First-principles data

clean Cu(111) vs. hydroxylated m-ZrO$_{2}$($\bar{1}$11) with 4.5 bridging OH/nm², initial uptake of HfCl4 after the inhibitor 3-hexyne (100 Pa; a layer with a one-molecule gap in each cell wherever it stays), precursor partial pressure 10 Pa by transition-state theory on optB88-vdW//r2SCAN+rVV10 (no better than guessing on published processes) (remark: r2SCAN+rVV10 missed its lab check on sticking probabilities; first steps on ideal surfaces, not a film's selectivity; the limits are for a further step that takes 1 s or no time; this approach missed its lab check on selectivity; uptake on ZrO2 is rough) -> minimum log10 ratio of the uptake rate on Cu(111) to that on ZrO$_{2}$ at 150 °C -8.1, minimum log10 ratio of the uptake rate on Cu(111) to that on ZrO$_{2}$ at 250 °C -9.6, minimum log10 ratio of the uptake rate on Cu(111) to that on ZrO$_{2}$ at 350 °C -10.6, upper limit of log10(R_Cu(111)/R_ZrO$_{2}$) for uptake at 150 °C 0.0, upper limit of log10(R_Cu(111)/R_ZrO$_{2}$) for uptake at 250 °C 0.0, upper limit of log10(R_Cu(111)/R_ZrO$_{2}$) for uptake at 350 °C 0.0
HZO (HfZrO$_{4}$) (Pc, monoclinic), H interstitial, polar orthorhombic phase, Hf and Zr in alternate (001) planes, charge -1, C1 symmetry, local vibrational mode: the 2nd highest of 3 by RPBE at r2SCAN's lattice -> harmonic vibrational frequency (96-site supercell, single k-point) 1294 cm^-1
pair of neutral Cl and Zn atoms in vacuum, lowest state identified, atoms colliding head-on, vs. initial relative kinetic energy by scalar-relativistic ωB97M-V (remark: not checked against measurements) -> internuclear separation at closest approach for E = 1 eV 1.659 Å, internuclear separation at closest approach for E = 3 eV 1.575 Å, internuclear separation at closest approach for E = 10 eV 1.408 Å, internuclear separation at closest approach for E = 30 eV 1.194 Å, internuclear separation at closest approach for E = 100 eV 0.921 Å, internuclear separation at closest approach for E = 300 eV 0.701 Å
In2 Li1 Pd1 (Fm$\bar{3}$m, cubic), crystal structure from r2SCAN by r²SCAN -> ρλ at constant λ 12.1 ×10⁻¹⁶ Ω m²
Au2 Ba1 Sb2 (P2$_{1}$/m, monoclinic), r2SCAN-optimized geometry with lattice parameters b < a < c by LAK + Boltzmann transport with a constant mean free path (remark: the same calculation in r2SCAN missed its lab check; without dispersion, so weakly bound layers or chains may lie too far apart; so anisotropic that a polycrystal's value can lie far from the mean) -> ordinary R$_{H}$ at 295 K (low-field limit, directional average, negative if electron-like) 3.30 ×10⁻¹⁰ m³/C
a-Al$_{2}$O$_{3}$ with a surface OH coverage of 7.2 per nm², reaction C2F3O2* + H* → CF3COOH at a full inhibitor layer of CF3COOH (bound by CF3COOH + OH* → C2O2F3* + H2O; 3.6 per nm²), 1.11 nm² surface unit cell by r2SCAN+rVV10 (remark: one patch of a glass that a learned potential made; the slab has a lower form) -> net Bader charge of the reacting Al atom at the TS 2.59 e, net Bader charge of the reacting H atom at the TS 0.64 e
bare Ge(100), with buckled dimers (p(2×2)), Cl atom (bonded to Ge of the surface) of reacted BCl3 (split into BCl2 (on Ge) and Cl (on Ge)), coverage 0.78 per nm² by r2SCAN+rVV10 (remark: other products may be lower) -> adsorbate–surface Cl–Ge bond length 2.20 Å, z coordinate relative to the highest non-hydrogen atom of the slab without adsorbate 1.6 Å
an O vacancy near the interface of HfO2/SiO2 on Si(001), 1.1 Å into the amorphous HfO2 from interface 2, the first interface of SiO2 with HfO2, total charge 0, reaction: the O vacancy + H2 → 2 H on its cations by r²SCAN (remark: one path at one site in one model; the H2 is bound to the site; not checked against measurements) -> formation energy of the final state from the neutral site and gas-phase H$_{2}$ -1.78 eV
dissociation of [Fe(OH)$_{2}$(H$_{2}$O)$_{4}$]⁺ into [Fe(OH)$_{3}$(H$_{2}$O)$_{3}$] and H⁺ in aqueous solution by ωB97M-V/C-PCM//B3LYP-D4 with no outer waters and a literature proton hydration energy (remark: the same calculation in ωB97M-V/SMD missed its lab check) -> pK_a at 25 °C 5.0
SiHCl adsorbed on Ni(111) by rev-vdW-DF2 (remark: some starts fell apart, so it may be short-lived) -> shortest Si–Ni bond length between adsorbate and surface 2.18 Å, shortest Cl–Ni bond length between adsorbate and surface 2.43 Å, Si-H bond length of the adsorbed species 1.50 Å, Si-Cl bond length of the adsorbed species 2.21 Å
zb-GaN:B with B on 25% of cation sites, 0 GPa, Ga$_{36}$B$_{12}$N$_{48}$ quasirandom supercell, single configuration by HSE06 on r2SCAN+rVV10 geometries (remark: not checked against measurements) -> VBO vs. wurtzite phase, anion-site alignment -0.08 eV, E$_{CBM}$ − E$_{CBM}$(wurtzite), aligned at the anions -0.17 eV
clean Cu(111), reaction [C8H20NSi]* + HfCl4 → Cl* + [C8H20NSi]HfCl3* at a full inhibitor layer of butyl(dimethylamino)dimethylsilane (bound by SiMe2(nBu)(NMe2) → SiC8H20N* + ½ H2; 1.3 per nm²), 1.48 nm² supercell, gas pressure 10 Pa by transition-state theory on optB88-vdW//r2SCAN+rVV10 (remark: not checked against measurements; with estimated vibrations) -> log10[k(250 °C)/s⁻¹] for the adsorbed precursor state reacting 2.1
CH$_{2}$NH$_{2}$(a) → CHNH$_{2}$(a) + H(a) on IrAl(110)-Al/Ir by harmonic transition-state theory on rev-vdW-DF2 (remark: this method missed its lab check on barriers) -> log10(k$_{1}$/s⁻¹), forward step, T = 200 °C 7.9, log10(k$_{1}$/s⁻¹), forward step, T = 300 °C 8.8, log10(k$_{1}$/s⁻¹), forward step, T = 400 °C 9.3, log10 of the reverse rate coefficient in s⁻¹ per surface site at 300 °C, for unit coverages of the reacting species 4.0
a-HfO$_{2}$ with a surface OH coverage of 6.7 per nm², reaction Hf(NEtMe)4 → HfC12H32N4(H)* (in which the surface's O-H bond parts, with what it took from the surface in brackets; Hf(NEtMe)4 = tetrakis(ethylmethylamido)hafnium) at a full inhibitor layer of aniline (bound by aniline + OH* → C6H6N* + H2O; 4.2 per nm²), less one molecule per cell,, 1.19 nm² surface unit cell by rev-vdW-DF2//r2SCAN+rVV10 (remark: not checked against measurements; one patch of a glass that a learned potential made) -> apparent barrier (transition state vs. separated reactants) -0.50 eV, change in transition-state energy due to the inhibitor (inhibited − uninhibited, most favorable site on each) 0.73 eV, reaction energy from the separated reactants to the adsorbed products -0.98 eV
4H-silicon carbide, Cd on the Si site, Si(h) site, total magnetization 3 μ_B (q = +1) and 2 μ_B (q = 0) by DD-r2SCAN -> offset ΔQ of the potential energy curve minima for charge states +1 and 0 0.80 amu^½ Å, maximum atomic displacement between charge states +1 and 0 0.05 Å
amorphous Ga$_{2}$O$_{3}$ (a-Ga$_{2}$O$_{3}$), O atom (bonded to 3 Ga; 2.69 Å from the defect) at an O vacancy holding two H (charge 0; as two H on metals; the missing O was bonded to 3 Ga; nearest metals Ga at 1.8 Å, Ga at 1.8 Å, Ga at 2.5 Å, Ga at 3.1 Å and Ga at 3.5 Å) by HSE06 on r2SCAN geometries (remark: such values missed their lab check; a learned potential made the glass) -> ¹⁷O NMR quadrupolar coupling parameter C_Q 5.40 MHz
the reaction NbI2* → NbI* + I* on Si-terminated NbSi2(10-12) by harmonic transition-state theory on optB88-vdW//rev-vdW-DF2 (remark: the same calculation in rev-vdW-DF2 missed its lab check on barriers) -> log10 of the reverse rate coefficient in s⁻¹ per surface site at 300 °C, for unit coverages of the reacting species 10.4
Pd(C$_{2}$H$_{8}$N$_{2}$)(H$_{2}$O)$_{2}$²⁺ (aq), square planar, singlet, ligand bound by 2 amine N; ligand, in any protonation state: ethylenediamine by B3LYP-D4/C-PCM with no outer waters -> d(Pd–N_amine) 2.026 Å, Pd–O distance to the aqua ligand 2.096 Å
amorphous AlF3, reaction AlI2* + F* + HI(g) → AlI3* + HF(g) at a top Al atom (originally bonded to 5 F), 1.39 nm² cell by rev-vdW-DF2//r2SCAN+rVV10 (remark: not checked against measurements; a state may be metastable; one site of one small amorphous model) -> reaction energy of ligand uptake 1.38 eV
substitutional tungsten on the indium site with additional hydrogen in the vicinity of the amorphous Al$_{2}$O$_{3}$/bixbyite In$_{2}$O$_{3}$(001) interface, 3.7 Å past interface 1 into the bixbyite In$_{2}$O$_{3}$ by HSE06 (remark: one site in one model; the passivant doesn't stay bonded at the defect; not checked against measurements) -> passivation reaction energy E$_{r}$ w.r.t. molecular H$_{2}$, with the Fermi level midway between the VBM and CBM of In$_{2}$O$_{3}$ in the bixbyite structure (negative values exothermic) -0.72 eV
ThCr2Si2-type BaRh$_{2}$As$_{2}$, crystal structure from r2SCAN by LAK + Boltzmann transport with a constant relaxation time (remark: the same calculation in r2SCAN missed its lab check on Hall coefficients for a constant mean free path; the mean Hall coefficient's sign depends on the scattering that is assumed) -> low-field Hall coefficient R$_{0}$ for H ∥ a at T = 295 K -0.065 ×10⁻¹⁰ m³/C, initial slope dρ_H/dB of the ordinary Hall resistivity at 295 K for B ∥ c (negative if electron-like) 0.412 ×10⁻¹⁰ m³/C, ordinary R$_{H}$ at 295 K (low-field limit, directional average, negative if electron-like) 0.094 ×10⁻¹⁰ m³/C
polar orthorhombic HfO$_{2}$ with Ti substituting for 6.25% of the cations, (111) film, 0% biaxial strain, Hf$_{30}$Ti$_{2}$O$_{64}$ SQS cell, single domain, axis 1 = long axis, axis 3 ∥ P (fluorite reference) by r2SCAN+rVV10 (remark: not checked against measurements) -> elastic tensor component C$_{44}$ 96 GPa, elastic tensor component C$_{55}$ 93 GPa, elastic tensor component C$_{66}$ 138 GPa
PF$_{3}$ adsorbate on Si-terminated RhSi(011) with the MnP structure (lattice axes b < a < c) by RPBE//rev-vdW-DF2 (remark: the same calculation in rev-vdW-DF2 missed its lab check) -> adsorption energy E$_{ads}$ (negative = bound) -0.59 eV, reaction energy to form it from the gases HF, PH$_{3}$ and H$_{2}$ -1.60 eV
MoF4 adsorbed on Mo(321) by detailed balance with unit sticking on rev-vdW-DF2 (remark: this method missed its lab check on binding energies; some starts fell apart, so it may be short-lived) -> common logarithm of the desorption rate coefficient k$_{des}$ in s⁻¹ at 200 °C -36.0, common logarithm of the desorption rate coefficient k$_{des}$ in s⁻¹ at 300 °C -26.4, common logarithm of the desorption rate coefficient k$_{des}$ in s⁻¹ at 400 °C -19.7
bare a-InGaZnO$_{4}$ surface, C atom (bonded to 3 H and C; one of 2 alike) of intact adsorbed iPrOH, coverage 0.86 × 10¹⁴ cm⁻² by HSE06 ΔSCF on r2SCAN+rVV10 geometries (remark: not checked against measurements; one small patch, and a learned potential made the glass) -> core-level C 1s binding-energy shift (relative to C bonded to 3 H and C in gaseous iPrOH) -0.05 eV
MoSi2 (I4/mmm), (110) surface, axes: 3.2 × 3.2 × 7.9 Å by r2SCAN+rVV10//rev-vdW-DF2 (remark: not checked against measurements) -> WF 4.21 eV; vs expt.: MoSi2 (I4/mmm): work function = 4.73 eV
silicon (Si), O interstitial complexed with substitutional Au, charge -1, Cs symmetry, local vibrational mode: the 2nd highest of 2, mostly of atoms other than the defect's O by r²SCAN -> harmonic frequency 602 cm^-1, harmonic vibrational frequency (64-site supercell, single k-point) 605 cm^-1, ω$_{harm}$ (¹⁶O→¹⁸O at defect O) 601 cm^-1
gas-phase bond fission of HfF$_{3}$(OH) yielding HfF$_{2}$(OH) + F by r2SCAN-D4//ωB97X-D3(BJ) (remark: not checked against measurements) -> bond dissociation energy (BDE) at 0 K 6.90 eV
pseudomorphic Ru on bare TaC(100), 2 monolayers by r2SCAN+rVV10 -> work function Φ 4.63 eV, minimum interatomic distance between the first monolayer and substrate C 2.01 Å, QTAIM (Bader) charge per atom of the first layer -0.04 e, top-layer spin magnetic moment per atom (Hirshfeld, absolute value) 1.35 μ_B, d-band center (ε$_{d}$) of the topmost layer relative to E$_{F}$ -1.41 eV
amorphous indium gallium zinc oxide with an atomic ratio of In:Ga:Zn = 2:1:2, In atom (neighbours O at 2.07, 2.14, 2.15, 2.16 and 2.22 Å; nearest metal Ga at 2.93 Å; 5.01 Å from the defect) at an O vacancy (charge +1; the missing O was bonded to 3 In and 1 Zn; nearest metals In at 2.0 Å, Zn at 2.1 Å, In at 2.2 Å, In at 2.6 Å and Zn at 3.6 Å) by HSE06 on r2SCAN geometries (remark: not checked against measurements; a learned potential made the glass; this method's Ga and In couplings were 30 to 70% too small in two measured radicals; the isotropic part lacks core polarization; this form is never the stable one in HSE06) -> A$_{iso}$(¹¹⁵In) 48.5 MHz, A$_{min}$(¹¹⁵In) (hyperfine principal value of smallest magnitude) 47.9 MHz, second-strongest principal hyperfine coupling to the indium-115 nucleus 48.2 MHz, ¹¹⁵In hyperfine interaction along the principal axis of strongest coupling 49.5 MHz
the gas-phase reaction Ta(CH3)3Cl2 → Ta(CH3)2Cl2 + CH3 by ωB97M-V//PBE0-D3(BJ) (remark: not checked against measurements) -> 298 K enthalpy of reaction 244.5 kJ/mol
Hf$_{0.5}$Zr$_{0.5}$O$_{2}$ (polar orthorhombic Pca2₁) doped with La on 6.25% of the cation sublattice and charge-balanced by vacancies on 1.56% of O sites, (001) film with ε$_{xx}$ = ε$_{yy}$ = -1% in the film plane, one Hf$_{15}$Zr$_{15}$La$_{2}$O$_{63}$ SQS supercell, homogeneous reversal via space group Pbcm, O atoms traversing the cation planes by HSE06 on r2SCAN+rVV10 geometries (remark: not checked against measurements) -> ferroelectric switching barrier 160.4 meV per formula unit